| compound | symmetry | system | functional | remark | result |
|---|---|---|---|---|---|
| InGaZnO4 (amorphous, quench rate = 270 K/ps) | - | O atom (bonded to 3 In and 1 Ga; 3.34 Å from the defect) at interstitial H (charge +1; as a hydroxyl; nearest metals Ga at 2.5 Å, Ga at 2.6 Å, Ga at 2.7 Å, In at 2.8 Å and Zn at 2.8 Å) | HSE06 on r2SCAN geometries | such values missed their lab check; a learned potential made the glass | ¹⁷O quadrupole coupling constant (C_Q) 1.75 MHz |
| electron-impact dissociative attachment of AlCl3(PH3) gas forming AlCl2(PH3) and Cl⁻ | - | - | r2SCAN-D4//ωB97X-D3(BJ) | not checked against measurements | thermodynamic threshold (T = 0 K) 1.51 eV |
| bare Mo(110) | - | reaction SiCl4 → SiCl3* + Cl* (dissociative adsorption), 1.12 nm² cell | transition-state theory on rev-vdW-DF2//r2SCAN+rVV10 | r2SCAN+rVV10 missed its lab check on barriers | log10 k (s⁻¹) for barrier crossing from the adsorbed state, 100 °C 11.8; log10 k (s⁻¹) for barrier crossing from the adsorbed state, 200 °C 12.0; log10 k (s⁻¹) for barrier crossing from the adsorbed state, 300 °C 12.0; log10 k (s⁻¹) for barrier crossing from the adsorbed state, 400 °C 12.1 |
| polar o-HfO2 co-doped with cation-site Al (3.12%) and anion-site F (1.56%) | - | mechanically free, single Hf31AlO63F SQS, monodomain, long axis as 1, polarization as 3, sign of P taken from the fluorite reference | PBEsol | not checked against measurements | piezoelectric stress coefficient e33 -1.36 C/m²; piezoelectric stress coefficient e31 -1.80 C/m²; piezoelectric stress coefficient e32 -1.49 C/m²; piezoelectric stress coefficient e15 -0.31 C/m²; piezoelectric stress coefficient e24 0.63 C/m² |
| the reactant complex of the gas-phase reaction MoOF4 + HOSiH2OSiH2OH → MoO(OSiH2OSiH2OH)F3 + HF | - | singlet; path: proton relay through the neighboring OH; second reactant: a molecular model of a pair of neighbouring silanols; surface modeled: silica | r2SCAN-D4//ωB97X-D3(BJ) | not checked against measurements | 298 K enthalpy referenced to the isolated reactants -75.7 kJ/mol |
| amorphous Si3N4, surface groups: 4.3 NH2/nm² + 4.3 NH/nm² | - | Mo(CO)6 adsorbed on a full inhibitor layer of butanal (bound by butanal → C4H8O*; 0.9 per nm²), surface cell area 1.16 nm² | rev-vdW-DF2//r2SCAN+rVV10 | not checked against measurements; one patch of a glass that a learned potential made; the slab has a lower form | non-dissociative adsorption energy (negative if bound) -0.46 eV |
| bixbyite In2O3 | Ia-3 | Cl on O's site, charge +1, no free-carrier scattering, 1e20 defects/cm³ | HSE06 (partly with r2SCAN force constants) + T-matrix and Boltzmann transport | the same calculation in r2SCAN missed its lab check on dopants that give free carriers; the defect's scattering is probably a little low | loss of lattice thermal conductivity (LTC) at 300 K 9.4 %; added lattice thermal resistivity Δ(1/κL) at 300 K 8.1 m K/kW |
| a-In-Ga-O (cation ratio In:Ga = 1:5) | - | O atom (bonded to 3 Ga; 3.37 Å from the defect) at an O vacancy (charge +2; the missing O was bonded to 3 Ga; nearest metals Ga at 2.0 Å, Ga at 2.1 Å, Ga at 2.5 Å, In at 3.0 Å and Ga at 3.3 Å) | HSE06 on r2SCAN geometries | such values missed their lab check; a learned potential made the glass | ¹⁷O quadrupole coupling constant (C_Q) 4.76 MHz |
| the aqueous cleavage of the Sn-O bond of Sn(OH)3-OGa(OH)2(H2O) (a cluster model of an oxide of In, Ga, Zn or Sn, such as IGZO or ITO) by HF2⁻ | - | 3 further explicit waters, etchant at 1 mol/L, a path on which the metal first binds the new group | ωB97M-V/SMD//B3LYP-D4 | this method missed its lab check; the metal has fewer neighbors than in many solids, so may react far more easily than its film; the metal may hold too few waters; ωB97M-V's barriers on metals are below measured ones; forms with a further bridge, which can be much lower, were left out | Gibbs free energy of activation ΔG‡ at 25 °C for the greatest climb from the reactants or any previously reached minimum 43.7 kJ/mol; log10(k_Eyring/s⁻¹) per bond at 25 °C with 1 mol/L etchant 5.1 |
| formation of the GeHBr2⁺/H⁻ ion pair in electron collisions with free GeH2Br2 molecules | - | - | PBE0-D3(BJ)//ωB97X-D3(BJ) | not checked against measurements | thermodynamic threshold (T = 0 K) 10.56 eV |
| amorphous In-Ga-Zn oxide (In:Ga:Zn = 4:2:3) | - | In atom (bonded to 6 O; 2.78 Å from the defect) at interstitial H (charge -1; as a hydroxyl; nearest metals In at 2.6 Å, In at 2.7 Å, In at 2.8 Å, In at 2.8 Å and Zn at 3.1 Å) | LAK on r2SCAN geometries | such values missed their lab check, which had only other elements; a learned potential made the glass; it may ionize in a larger cell; metals trap two of the electrons, and in HSE06 such forms are almost never as stable as charge +1; includes a lasting rearrangement of the glass | ¹¹⁵In C_Q 143 MHz |
| gas-phase reaction MnCl(CO)5 → Mn(CO)5 + Cl | - | - | CCSD(T)//PBE0-D3(BJ) | a large T1 diagnostic | bond dissociation energy at 298 K (as an enthalpy) 316.1 kJ/mol |